1. Cu15BeB16PSe31 [P1]: r2SCANh decomposition energy (negative if stable) 39 meV atom⁻¹